Chevrel-phase NaMo6Se8, at 2 gigapascals by PBEsol => (V − V0)/V0 -3.385 %
tetragonal InAgF2Cl2 (space group P4mm), at 1 gigapascals by PBE+D3(BJ) => (V − V0)/V0 -3.528 %
trigonal ScYAl2O6 (space group P-3m1), at 5 gigapascals by PBE => (V − V0)/V0 -2.573 %
tetragonal Sr2HfTiO6 (space group P4/mmm), at 8 gigapascals by PBEsol => (V − V0)/V0 -3.996 %
tetragonal YTaO4 (space group P-4m2), at 6 gigapascals by PBEsol => (V − V0)/V0 -2.918 %
tetragonal Ru4Pt2NiAl7 (space group P4mm), at 12 gigapascals by r2SCAN => (V − V0)/V0 -4.960 %
tetragonal PbZnTe2 (space group I4/mcm), at 8 gigapascals by PBE => (V − V0)/V0 -13.26 %
tetragonal HfZr2SiO8 (space group I-4), at 20 gigapascals by PBE => (V − V0)/V0 -7.699 %